1. c-In2O3, Ir substituting for In, charge +3, spin 3/2, on the In site with 6 O at a mean 2.18 Å, about S6 symmetry, nucleus: In with 6 O at 2.16 to 2.24 Å, 5.08 Å from the atom with the most spin, mean of 6 alike: HSE06 ¹¹⁵In nuclear quadrupole coupling constant 158 MHz, EFG asymmetry parameter η 0.30, integrated spin magnetization in the atom's Voronoi volume 0.000 electrons